RPBE//r²SCAN+rVV10 run on otherwise hydrogen-terminated 4H-SiC(0001̄) surface with steps one bilayer high, reaction SiHCl3(g) → SiHCl2* + Cl* (dissociative adsorption) at two neighbouring atoms of a step's edge (bare Si and bare Si), 2.62 nm² surface cell (remark: not checked against measurements; a structure isn't fully relaxed; its electronic state is in doubt) finished: E_ads before reaction (negative = bound) = 0.16 eV, overall reaction energy, from the separated reactants to the product = -1.95 eV
r2SCAN run on amorphous multicomponent oxide with In, Ga and Zn cations in a mole ratio of 1:1:2, Zn atom (bonded to 4 O; 3.20 Å from the defect) at interstitial H (charge -1; as H on metal; nearest metals Zn at 1.8 Å, In at 1.9 Å, Zn at 2.9 Å, Ga at 3.0 Å and Zn at 3.2 Å) (remark: not checked against measurements; a learned potential made the glass; usually not the lowest form at this charge; without the cell's charged background, about 0.2 eV higher per unit of positive charge; with the core hole its sign may differ) finished: initial-state Zn 1s core-level shift (CLS) from the mean Zn binding energy in the defect-free film = 0.26 eV, Zn 1s BE shift (initial state only, same atom, defective minus pristine) = 0.01 eV
rev-vdW-DF2 on r²SCAN+rVV10 geometries run on one Ag atom on free-standing graphene with a divacancy (remark: not checked against measurements; leaving the opening costs more) finished: cross-layer diffusion barrier from the global-minimum site = 1.75 eV
RPBE//r²SCAN+rVV10 run on bulk Cu (Fm-3m), etch reaction Cu(s) + HCl(g) + PF3(g) → CuCl(PF3)(g) + 0.5 H2(g) (remark: only r2SCAN+rVV10 has a lab check's verdict) finished: overall reaction energy per removed atom = 0.09 eV
rev-vdW-DF2 run on iPr-amd adsorbed on Co/Si-terminated CoSi2(110), iPr-amd: N,N'-diisopropylacetamidinate finished: minimum adsorbate–surface N–Co distance = 1.97 Å, minimum adsorbate–surface N–Si distance = 1.84 Å, d_max(C-C) within the adsorbate = 1.54 Å, maximum C–N bond distance in the adsorbate = 1.50 Å
PBEsol run on tetragonal (P42/nmc) Hf0.5Zr0.5O2 with Sc on 12.5% of the cation sites and Nb on 12.5% of the cation sites, stress-free, one quasi-random Hf12Zr12Sc4Nb4O64 cell (remark: not checked against measurements) finished: calculated band gap Eg (counting any defect levels) = 3.34 eV
r²SCAN+rVV10 run on OH-terminated amorphous Al₂O₃ (7.2 OH nm⁻²), reaction O-H* + AlMe2(OiPr) → O-AlMe2* + iPrOH (AlMe2(OiPr) = isopropoxodimethylaluminium) at a full inhibitor layer of (dimethylamino)trimethylsilane (bound by SiMe3(NMe2) + H* → SiC3H9* + C2H7N; 2.7 per nm²), less one molecule per cell,, 1.11 nm² supercell (remark: one patch of a glass that a learned potential made; the slab has a lower form) finished: TS H–O distance (reacting, shortest of 4) = 0.97 Å, rTS(H–O), longest of 4 reacting contacts = 3.49 Å, shorter reacting Al-O distance at the transition state = 1.84 Å, reacting Al-O distance at the transition state (longer of two) = 1.84 Å
HSE06 run on beta-Si₃N₄ (P6₃/m, hexagonal), Ir_Si center, M_tot = 1 μ_B at q = 0, M_tot = 2 μ_B at q = -1 (remark: the spin is unsure) finished: offset ΔQ of the potential energy curve minima for charge states 0 and -1 = 1.41 amu^½ Å, max. atomic displacement, 0/-1 = 0.12 Å
HSE06-D3(BJ)//r²SCAN+rVV10 with a ωB97M-V cluster correction run on amorphous SiO2 with 4.1 Si-CH3 per nm², etch step (*O)3Si(CH3) + HF(g) + HF(g) → (*O)2SiF(CH3) + *OH + HF(g) (HF breaking the Si-O back bond, with a second HF as the proton's relay), at the Si that starts bonded to O at 1.61, O at 1.64, O at 1.66 and C at 1.84 Å, whose 1.66 Å bond breaks, 1.45 nm² cell (remark: not checked against measurements; a better way to the gas may need less; may include the release of crowding strain; one patch of a glass that a learned potential made; one site of one small amorphous model) finished: desorption energy of the gas-phase product = 0.34 eV
r2SCAN run on ZnSe (F4̄3m, cubic), slip by 1/2[11̄0] on the (111) plane, shuffle-type slip, both in-plane axes shortened by 2% (remark: not checked against measurements) finished: unstable SFE with out-of-plane relaxation only = 828 mJ/m², normalized displacement at the GSFE curve maximum, with atoms relaxed only normal to the fault plane = 0.5, theoretical shear strength from the maximum slope of the γ-surface slip path, with relaxation only perpendicular to the slip plane = 7.05 GPa
r²SCAN+rVV10//rev-vdW-DF2 run on dissociation of adsorbed OH into adsorbed H and O on Si-terminated NbSi₂(101̄2) (remark: the same calculation in rev-vdW-DF2 missed its lab check) finished: reaction barrier measured from the adsorbed reactant = 1.03 eV
HSE06 on r²SCAN geometries run on amorphous multicomponent oxide with In, Ga and Zn cations in a mole ratio of 4:2:3, O atom (bonded to 1 In and 2 Zn; to 1 In and 3 Zn without the defect; 2.95 Å from the defect) at an O vacancy (charge 0; the missing O was bonded to 3 In and 1 Zn; nearest metals In at 1.9 Å, In at 2.2 Å, Zn at 2.3 Å, In at 2.3 Å and Zn at 3.2 Å) (remark: such values missed their lab check; a learned potential made the glass; it may ionize in a larger cell) finished: nuclear quadrupole coupling constant C_Q of ¹⁷O = 4.41 MHz
r²SCAN + T-matrix and Boltzmann transport run on ZnInGaO4 (R3m), B on In's site, ordered model, neutral, B relaxed off the site, like an interstitial beside a vacancy, 1e20 defects/cm³, 300 K, relaxation-time approximation (remark: this method missed its lab check; the real, disordered material conducts heat much less well) finished: frequency below which phonons contribute 50% of κL = 1.3 THz, cutoff phonon mean free path for 50% accumulation of κ_lat = 230 nm
optB88-vdW//r²SCAN+rVV10 run on amorphous Ta2O5 with 4.7 OH per nm², reaction Hf(NMe2)4 → HfC8H24N4(H2)* (in which the surface's O-H bond parts, with what it took from the surface in brackets; Hf(NMe2)4 = tetrakis(dimethylamido)hafnium) at a full inhibitor layer of trimethoxy(propyl)silane (bound by Si(nPr)(OMe)3 + H* → SiC5H13O2* + CH4O; 1.6 per nm²), less one molecule per cell,, 1.27 nm² cell (remark: not checked against measurements; one patch of a glass that a learned potential made; the slab has a lower form) finished: adsorbed-product state energy with respect to the isolated reactants = -1.94 eV
HSE06-D3(BJ)//r²SCAN+rVV10 run on otherwise clean 2×1-reconstructed Si(001) under an in-plane strain of +1.5%, reaction H* + H* → H2(g) (recombinative desorption) at the two atoms of one dimer (Si-H and Si-H), 2.44 nm² surface cell (remark: not checked against measurements) finished: overall reaction energy, products separated = 2.08 eV, surface reaction energy excluding product desorption = 1.99 eV, desorption energy of the gaseous product = 0.09 eV
r2SCAN run on cadmium-doped HfO₂, monoclinic P21/c polymorph, 9.38% cation-site substitution, 4.69% of O sites vacant as compensation, fully relaxed, single Hf₂₉Cd₃O₆₁ SQS finished: average low-frequency dielectric constant at constant strain = 17.9, lowest principal static dielectric constant at constant strain = 15.5, intermediate principal low-frequency dielectric constant at constant strain, ionic plus electronic = 18.4, highest principal static relative permittivity at constant strain = 19.7
r²SCAN+rVV10 run on Mn-doped tetragonal (P42/nmc) Hf₀.₅Zr₀.₅O₂ with Mn on 6.25% of cation sites and compensating vacancies on 3.12% of O sites, fully relaxed, single Hf₁₅Zr₁₅Mn₂O₆₂ SQS finished: mean Bader charge on Mn atoms = 1.53 e, mean Bader charge on Hf atoms = 2.73 e, mean Bader charge on Zr atoms = 2.69 e, mean Bader charge on O atoms = -1.36 e
r²SCAN+rVV10 on rev-vdW-DF2 geometries run on clean monoclinic ZrO₂(1̄11), ordered monolayer of the amine C4H11N (R-NH2 → RNH2*, R = butyl), coverage 2.25 molecules nm⁻², 1 per surface cell (remark: this kind of calculation missed its lab check; such changes were mostly too negative) finished: work function shift ΔΦ on coating (vacuum-level step, excluding band bending) = -1.35 eV
rev-vdW-DF2 run on TiCl4 adsorbed on Al-terminated Al3Ti(110) finished: ΔZPE of adsorption = 0.01 eV, net charge of the adsorbed species by Bader analysis = -1.76 e, ΔΦ upon adsorption (1 adsorbate per 1.4 nm²) = 0.33 eV, highest harmonic wavenumber of the adsorbate = 306 cm⁻¹
PBEsol on r²SCAN geometries run on substitutional Mo on the Ta site in amorphous Ru₃₇Ta₃₇N₂₆, sample mean, one value per site (remark: not checked against measurements; a learned potential made the glass; only 2 sites gave a value; sites were chosen for an easy hop of the host's atom) finished: energy barrier for hopping into an adjacent Ta vacancy = 1.53 eV
optB88-vdW on rev-vdW-DF2 geometries run on (110) face of bare molybdenum, ordered monolayer of the carboxylic acid C13H26O2 (R-COOH → RCOO* + ½ H2, R = dodecyl), coverage 4.09 molecules nm⁻², 2 per surface cell (remark: not checked against measurements; a carboxylate has bent over, and binds through its carbon too) finished: reaction energy per molecule relative to the uncoated surface and gas-phase molecules (negative = favorable) = -3.68 eV
ωB97X-D3(BJ) run on gaseous CF3OH⁻, doublet, in loosely held pieces, anion of: trifluoromethanol finished: minimum Hirshfeld atomic charge q(F) = -0.35 e, maximum Hirshfeld atomic charge q_max(F) = -0.21 e, q_Hirshfeld(C) = 0.01 e, lowest Hirshfeld spin population on a single F atom = 0.00, highest F Hirshfeld spin population = 0.10, unpaired spin population on carbon from Hirshfeld analysis = 0.60
vdW-DF2 run on BH3 adsorbed on bare RuAl(110), coverage 1.00 per nm², intact (remark: the same calculation in r2SCAN+rVV10 missed its lab check; partly dissociated, with a bond stretched by over 18%; counts from the monomer, though the vapour can be largely dimers) finished: E_slab+ads − E_slab − E_ads,free = -1.56 eV
CCSD(T)//ωB97X-D3(BJ) run on RhF₅ + CH₃F abstraction channel of the gas-phase RhF₆ + CH₃ reaction (remark: the same calculation in ωB97M-V missed its lab check on transition metals' reaction enthalpies) finished: molar reaction enthalpy ΔrH at T = 298 K = -288.8 kJ mol⁻¹
HISS run on amorphous gallium zinc oxide (Ga:Zn = 1:2) with self-trapped holes forming a peroxide defect of charge +2, within a few Å of an O atom contributing to the VBM, initially threefold coordinated by Zn (1.86, 1.87, 1.87 Å), electron chemical potential at the CBM, perfect film as reference (remark: a learned potential made the glass; not checked against measurements, and a related check on crystals missed; one site in one model) finished: formation energy in charge state +2 = 5.71 eV
r2SCAN run on Ag (Fm3̄m, cubic), free-standing wire, 1.31 nm across and running along [111],, 55 atoms per unit cell (remark: this method missed its lab check on elements' work functions) finished: workfunction ϕ = 4.13 eV
ωB97M-V/C-PCM//B3LYP-D4 run on aqueous acid attack by H₃O⁺ on cluster-modeled SiO₂ (Si(OH)₂F-OSi(OH)₃) with hydrolytic Si-O bond rupture, 3 extra explicit H2O, [etchant] = 1 M, associative pathway (remark: this method missed its lab check; probably too high, as the hydronium must stay beside the bond) finished: free energy of the pre-reaction complex with respect to the isolated reactants at 25 °C = 27.5 kJ mol⁻¹, G(TS1) − G(separated reactants) for Si–O formation at 25 °C = 69.2 kJ mol⁻¹, ΔG of the first intermediate (adduct) vs. separated reactants at 25 °C = 65.0 kJ mol⁻¹, second-intermediate free energy referenced to the free reactants (adduct, 25 °C) = 85.6 kJ mol⁻¹, relative Gibbs energy of intermediate 3 (adduct, 25 °C, separated reactants = 0) = 79.6 kJ mol⁻¹, ΔGPC relative to isolated reactants (T = 25 °C) = 58.1 kJ mol⁻¹
r2SCAN run on wurtzite GaN with Gd on 33.3% of the cation sites, (0001) film at +3% biaxial strain, one quasi-random Ga32Gd16N48 cell (remark: the same calculation in HSE06 missed its lab check; 4f levels left out) finished: calculated band gap Eg (counting any defect levels) = 1.84 eV
transition-state theory on r²SCAN+rVV10 run on bare tungsten(110), reaction [CH3S]* + HfCp(NMe2)3 → NMe2* + [CH3S]Hf(C5H5)(NMe2)2 (HfCp(NMe2)3 = (cyclopentadienyl)tris(dimethylamido)hafnium) at a full inhibitor layer of methanethiol (bound by MeSH → CH3S* + ½ H2; 8.1 per nm²), 1.48 nm² slab cell, gas phase at 10 Pa (remark: not checked against measurements; from a constrained structure, not a true saddle; the final products' energy is unknown; with estimated vibrations) finished: common logarithm of the net per-site reaction rate in s⁻¹ at 150 °C, competition from other reactions ignored = -67.6, common logarithm of the net per-site reaction rate in s⁻¹ at 250 °C, competition from other reactions ignored = -56.1, common logarithm of the net per-site reaction rate in s⁻¹ at 350 °C, competition from other reactions ignored = -48.2
rev-vdW-DF2 run on reaction TiCp(NH)* → Ti(NH)* + (Cp)* on N/Ti-terminated TiN(100) (remark: this method puts whole depositions too far uphill) finished: energy change of the surface reaction, each species adsorbed on its own = 1.91 eV
r²SCAN on r²SCAN+rVV10 geometries run on t-PbTiO₃ with V_O at the 180° DW on (100), epitaxially strained to SrTiO₃ (a and b fixed), charge state q = +2, defect at fractional coordinates (0.5, 0, 0.5) of the non-polar parent cell, one defect per 65 Å² of wall (remark: not checked against measurements; uncorrected for its images' field, which can attract the wall) finished: domain-wall binding energy of the defect (positive = bound) = 0.237 eV, absolute difference in defect energy between the two domains = 0.001 eV
r²SCAN-D4//ωB97X-D3(BJ) run on gas-phase electron-impact dissociative ionization e + Sn(NH₂)₂ → Sn(NH₂)⁺ + NH₂ + 2e (remark: not checked against measurements) finished: thermodynamic threshold energy at 0 K = 9.78 eV